{"formula": "orthorhombic TiNbNi", "sg": "Ima2, no. 46", "xc": "DFT-HSE06", "density of states within about 0.2 eV of the Fermi level [states/eV per atom]": 0.765}
{"formula": "tetragonal Sr2MgGa3Sn4", "sg": "P-4m2, no. 115", "case": "neutral magnesium antisite on the strontium site, supercell size: 30 atoms", "xc": "DFT-HSE06", "density of states within about 0.4 eV of the Fermi level [states/eV per atom]": 0.314}
{"formula": "In8PAs6Sb", "sg": "Fmm2", "case": "neutral P-on-In antisite (next to 4 As), 32-atom cell, from the pure elements", "xc": "PET-OMat-S+D3(BJ) (machine-learned potential)", "formation energy [eV]": 1.82}
{"formula": "GeS2", "sg": "Fdd2", "case": "(010) surface, 20.7 Å film", "xc": "DFT-PBEsol", "calculated smallest direct gap [eV]": 1.682}